Calculated properties

Task: estimate the r²SCAN+rVV10 shifted to the HSE06 gap result for Ba2DyPaS6 [P21/c].
Answer: n(0) 2.38, electronic dielectric constant 5.64, n at 589 nm 2.53, Δn(λ → ∞) 0.012, Δn at 589 nm 0.014 and constringence 11

Q: What does r²SCAN give for orthorhombic Sc-Mo compound ScMo₅ [Cmmm]?
A: The intensity reflection coefficient at 450 nm is 60 %, the intensity reflection coefficient at 550 nm is 61 %, the intensity reflection coefficient at 633 nm is 63 % and the intensity reflection coefficient at 650 nm is 64 %.

Q: What does r²SCAN give for Ti6C4P [Cmcm]?
A: The intraband plasma frequency is 2.35 eV, the Fermi-surface rms average of v_F is 3.44 ×10⁵ m/s, the resistivity–mean free path product (ρλ) is 32.0 ×10⁻¹⁶ Ω m², the lowest Drude plasma frequency is 1.43 eV, the highest plasma frequency ω_p in any direction is 2.71 eV and the ρλ product along the best axis is 22.8 ×10⁻¹⁶ Ω m².

Q: What does r²SCAN give for trigonal barium magnesium rhodium oxide (Ba₃MgRh₂O₉) [P-3m1]?
A: The formation energy per atom is -2.08 eV per atom.

Task: estimate the HSE result for Ca2NiSbO6 [P21/m].
Answer: calculated bandgap energy 0.76 eV

Task: estimate the r²SCAN+rVV10 result for orthorhombic C₄H₁₀O₂SSn [Pnma].
Answer: conduction-band effective mass 0.59 mₑ

Q: What does r²SCAN give for monoclinic sodium lutetium palladium oxide (NaLuPdO₃) [C2/m]?
A: The mean Na Bader volume is 8.3 Å^3, the mean Lu Bader volume is 12.1 Å^3, the mean Pd Bader volume is 16.0 Å^3 and the mean O Bader volume is 13.4 Å^3.

Task: estimate the r²SCAN+rVV10 result for rhombohedral Ra-Th-Bi compound RaThBi₂ [R-3m].
Answer: conduction-band effective mass 0.26 mₑ

Task: estimate the r²SCAN result for rhombohedral lutetium scandium oxide (Lu₃ScO₆) [R-3].
Answer: average Lu Bader charge 2.18 e, average Sc Bader charge 2.09 e and average O Bader charge -1.44 e

Q: What does r²SCAN give for rhombohedral V-Ga-Al compound VGa₁₂Al₆ [R-3]?
A: The shortest Ga–Al bond length is 2.59 Å and the shortest V–Ga bond length is 2.72 Å.

Q: What does r²SCAN give for Sr2PtRuO6 [C2/m]?
A: The calculated band gap in the presence of spin-orbit coupling is 0.00 eV.

Q: What does r²SCAN give for M23C6-type Mo₂Cr₂₁C₆?
A: The N_4d(E_F) of Mo in states/(eV·Mo atom) is 0.42, the N_3d(E_F) of Cr in states/(eV·Cr atom) is 0.79 and the N_2p(E_F) of C in states/(eV·C atom) is 0.065.